* tetragonal (P42/nmc) Hf0.5Zr0.5O2 with Sc on 12.5% of the cation sites and Mo on 6.25% of the cation sites, stress-free, one quasi-random Hf13Zr13Sc4Mo2O64 cell: r2SCAN+rVV10 (remark: this method missed its lab check) E − E_Pca2_1 12.6 meV per formula unit
* Mg replacing Hf in amorphous HfO2 between ruthenium (0001) electrodes, site coordinated to 5 O and 3 Ru, 2.9 Å from the electrode's surface plane at interface 1, 10.5×10¹³ cm⁻²: DFT-r2SCAN (remark: one site in one model; includes a wider rearrangement of the stack; another form of the defect shifts it differently; only its sign was checked against measurements) electron barrier shift (positive for an increase in effective work function) 0.52 eV
* half-reaction [TiF2(OH)3(H2O)]⁻(aq) + e⁻ ⇌ [TiF2(OH)3(H2O)]²⁻(aq): ωB97M-V/SMD//B3LYP-D4 with no outer waters and a literature proton hydration energy (remark: this method missed its lab check; the method's mean absolute error on like measurements is 0.49 V) standard electrode potential vs SHE -1.37 V
* Si-Si bond cleavage in Si(OH)3-SiH(SiH3)2 (a cluster model of silicon) by F⁻ in aqueous solution, 1 M etchant, 3 more waters treated explicitly, associative channel: r2SCAN-D4/SMD//B3LYP-D4 (remark: this method missed its lab check) complexation free energy at 25 °C (reactant complex minus separated reactants) 4.3 kJ mol⁻¹, ΔG_TS1 relative to the sum of the isolated reactants (Si–F bond making, T = 25 °C) 35.2 kJ mol⁻¹, relative free energy ΔG of the adduct IM1 at 25 °C (separated reactants taken as zero) 23.6 kJ mol⁻¹, ΔG(TS2, Si–Si cleavage) vs. separated reactants at 25 °C 27.8 kJ mol⁻¹, G(INT2) − G(separated reactants) at 25 °C (bond broken, new group on the center) -7.6 kJ mol⁻¹, Gibbs free energy change at 25 °C from the isolated reactants to the third transition state (transfer of hydrogen) -2.4 kJ mol⁻¹
* AlN, pair made of Zn incorporated on the Al sublattice and Zr incorporated on the Al sublattice, charge -1, spin 1/2, about Cs symmetry, nucleus: Al with 4 N at 1.84 to 1.90 Å, 3.26 Å from the atom with the most spin, mean of 2 alike: DD-PBE0 on HSE06 geometries (remark: the sign means little, as η is near 1) ²⁷Al quadrupolar coupling constant 2.86 MHz
* F-decorated O vacancy near the interface of amorphous ZrO2 on amorphous Al2O3, 1.8 Å from interface 1 on the amorphous ZrO2 side: DFT-r2SCAN (remark: one site in one model; not checked against measurements) Eb(F) at constant q = +1 (vs. free F atom, Eb > 0 means bound) 6.57 eV, detachment energy of fluorine as a free atom when the Fermi level lies at the conduction band edge of amorphous ZrO2 6.36 eV
* Pt in Fm-3m, I migration by the interstitial mechanism, on the way I takes a site of Pt and pushes that atom out, at the highest saddle for diffusion in three dimensions, I next to 6 Pt, host Pt displaced off the lattice sites: DFT-r2SCAN (remark: run without spin, though r2SCAN would give the crystal moments; rough, from a coarse k-mesh) trace of the relaxation volume tensor 40.6 Å^3
* Pca2₁ ZrO2 with Mg on 3.12% and Ta on 6.25% of the cation sites, stress-free, Zr29Ta2MgO64 SQS supercell, one configuration: HSE06 on r2SCAN+rVV10 geometries (remark: not checked against measurements) calculated E_gap (counting any defect levels) 5.2 eV
* beta-Ga2O3 in C2/m, #12, Ni incorporated on the Ga sublattice, charge +1, on the Ga site with 6 O at 1.94 to 2.07 Å, atom: Ga with 6 O at 1.92 to 2.11 Å, 3.1 Å from the defect: PBEsol ΔSCF on r2SCAN geometries (remark: such values missed their lab check, which had only other elements) gallium 2p core-electron binding energy minus its value at the same site in the defect-free lattice 0.35 eV, Ga 2p core-level binding energy shift relative to the average over Ga sites in the perfect crystal 0.28 eV
* Al3InP4 in P-43m, #215, Si incorporated on the P sublattice, chemically ordered alloy, elemental reservoirs (Δμi = 0 for all species): DFT-HSE06 (remark: not checked against measurements) formation energy for EF in the middle of the band gap 2.29 eV, defect charge state q (EF at midgap) -1 e, E_f(q = +1, EF = E_VBM) 2.61 eV, E_f(q = 0, EF = E_VBM) 2.81 eV, E_f(q = -1, EF = E_VBM) 3.49 eV
* rhombohedral AlLaO3 in R-3c, #167, pair made of Mg incorporated on the Al sublattice and a H interstitial defect, in the q = -2 charge state: DFT-r2SCAN (remark: such values missed their lab check) initial-state O 1s core-level binding-energy shift relative to the perfect crystal, averaged over 2 atoms 1.8 Å from the defect center -0.89 eV, initial-state O 1s core-level binding-energy shift relative to the perfect crystal, averaged over 2 atoms 2.3 Å from the defect center -0.60 eV, initial-state O 1s core-level binding-energy shift relative to the perfect crystal, averaged over 2 atoms 2.9 Å from the defect center -0.75 eV, initial-state O 1s core-level binding-energy shift relative to the perfect crystal, averaged over 2 atoms 3.2 Å from the defect center -0.26 eV, initial-state chemical shift of the oxygen 1s binding energy for one atom 3.5 Å from the centre of the defect, referenced to the perfect lattice -0.26 eV
* hydroxylated α-phase Al2O3(0001) at 15.3 bridging OH per nm², reaction O-H* + O-Al(OH)2* → (O)2Al(OH)* + H2O (condensation; following O-H* + AlMe3 → O-AlMe2* + CH4 and then O-AlMe2* + H2O → O-AlMe(OH)* + CH4 and then O-AlMe(OH)* + H2O → O-Al(OH)2* + CH4; the grafted Al is bonded to one O and one OH of the surface), cell area 1.37 nm²: r2SCAN+rVV10 (remark: not checked against measurements) activation energy 0.74 eV, reverse barrier height measured from the adsorbed product state 0.37 eV